Calculated properties

According to DFT-r2SCAN, Be₂SnSiP₄ in I4̄, No. 82 has a hole polaron coupling constant α of 0.17 and a dimensionless Fröhlich coupling strength for conduction electrons of 0.17.
At the DFT-r2SCAN level, Sc₂TeSe₂ in Immm, No. 71 shows a hole polaron coupling constant α of 0.57 and a dimensionless Fröhlich coupling strength for conduction electrons of 0.79.
At the DFT-r2SCAN level, SrZn₂As₂ in P3̄m1, No. 164 shows a hole polaron coupling constant α of 0.48 and a dimensionless Fröhlich coupling strength for conduction electrons of 0.43.
According to DFT-r2SCAN, zinc-blende ZnS in F-43m has a hole polaron coupling constant α of 1.1 and a dimensionless Fröhlich coupling strength for conduction electrons of 0.55.
At the DFT-r2SCAN level, ZnSiAsP in I212121 shows a hole polaron coupling constant α of 0.16 and a dimensionless Fröhlich coupling strength for conduction electrons of 0.16.
According to DFT-r2SCAN, 3R-MoSeS in R3m, No. 160 has a hole polaron coupling constant α of 0.025 and a dimensionless Fröhlich coupling strength for conduction electrons of 0.023.
According to DFT-r2SCAN, scheelite-type BaWO4 in I41/a has a hole polaron coupling constant α of 7.8 and a dimensionless Fröhlich coupling strength for conduction electrons of 5.5.
According to DFT-r2SCAN, In4AsP3 in P-43m has a hole polaron coupling constant α of 0.27 and a dimensionless Fröhlich coupling strength for conduction electrons of 0.10.